DFT results

Task: estimate the r2SCAN meta-GGA result for CsRbMnF4 [Pna21].
Answer: max. atomic spin moment m_s 4.550 μB

Task: estimate the GGA-PBE result for GaCo8Fe4Si3 [R-3m].
Answer: max. atomic spin moment m_s 2.840 μB